DFT results

## tetragonal F4N2SrTh2 in I4/mmm, temperature: 300
Boltzmann equation in PBEsol results
mean κL at 300 K (BTE, PBEsol): 6.09 W/(m K)